Simulation summary

With r2SCAN, we obtain for hexagonal CeRu3Si2 (P6/mmm) a mean interband ε2 from 800 to 2500 nm of 39.
Calculations on cubic BaMg13 (Fm-3c) with r2SCAN yield an absorption of a small sphere in water (400 to 700 nm) of 9.6 μm²/μm³ and an absorption of a small sphere in water (700 to 1350 nm) of 2.3 μm²/μm³.
Calculations on U2ReSi3 (P63/mmc) with r2SCAN yield a mean Bader basin volume (U) of 18.9 Å³, a mean Bader basin volume (Re) of 18.7 Å³ and a mean Bader basin volume (Si) of 14.6 Å³.
With r2SCAN+rVV10, we obtain for NaTl2CdCl5 (Cmc21) a mean Bader basin volume (Na) of 9.5 Å³, a mean Bader basin volume (Tl) of 30.6 Å³, a mean Bader basin volume (Cd) of 16.3 Å³ and a mean Bader basin volume (Cl) of 31.1 Å³.
With r2SCAN + SOC, we obtain for CsAgZrSe2S (P21/m) a valence spin splitting of 0.00 meV, a valence spin splitting coefficient α of 0.00 eV Å, a conduction spin splitting of 0.00 meV and a conduction spin splitting coefficient α of 0.00 eV Å.
Calculations on tetragonal V2MoO6 (P4_2/mnm) with r2SCAN+U yield a mean Bader basin volume (V) of 7.2 Å³, a mean Bader basin volume (Mo) of 9.7 Å³ and a mean Bader basin volume (O) of 11.6 Å³.
With r2SCAN, we obtain for ScTi2Ni4Ge4 (Immm) a unscreened plasma energy of free electrons of 2.23 eV, a least unscreened plasma energy over polarisations of 1.71 eV, a lowest plasmon of 17.93 eV, a sunlight absorbed by an opaque piece of 47 %, a daylight through a 10 nm film of 19 % and a width of hyperbolic range of 0.00 eV.
With r2SCAN, we obtain for Ca5Ga (P4/mmm) a field gradient Vzz (Ga) of -2.51 ×10²¹ V/m², a field gradient's asymmetry (Ga) of 0.00, a quadrupole coupling size (Ga) of 10.4 MHz and a highest NQR line (Ga) of 5.18 MHz.
With r2SCAN, we obtain for rhombohedral Sc6IrO12 (R-3) a mean Bader charge (Sc) of 2.11 e, a mean Bader charge (Ir) of 2.34 e and a mean Bader charge (O) of -1.25 e.
Calculations on hexagonal Cu2HfGa (P6_3/mmc) with r2SCAN yield a states at Fermi level with spin-orbit coupling of 0.38 per eV per atom.
Calculations on tetragonal Ca5Bi3F (I4/mcm) with r2SCAN+rVV10 yield an energy above hull of 0.0 meV/atom, a cohesive energy of 3.80 eV/atom, a density of 5.45 g/cm³ and a formation energy with spin-orbit coupling of -1.597 eV/atom.
Calculations on orthorhombic NbPdAs2 (Pnma) with r2SCAN yield a volume of 17 Å³/atom.